Formula; Symmetry; System; Method; Remark; Result
TiNbCoSi2; I-4m2; at 5 GPa; PBEsol; -; net spin moment 0.33 μB per atom
KAgPo; P4/nmm; -; PBEsol; without LO-TO splitting; highest optical phonon frequency at Γ 121 1/cm
TiNb5; C2/m; -; PET-OMat-S (machine-learned potential); -; softest optical mode frequency at q = 0 (negative if unstable) 112.0 1/cm
Bi2Te2SeS; P-1; at the lattice parameters of Sb2Te2SeS; r2SCAN; doubtful: so small a gap may close between the k-points; theoretical Eg 0.08 eV